DFT results

According to HSE06, Zn₂SnGe₂O₈ [C2/m, monoclinic] (remark: doubtful: it includes the strain energy of another functional's geometry) has a formation energy referenced to the C2/m phases of Zn₂Ge₃O₈ and Zn₂Sn₃O₈ of 29.49 meV per atom.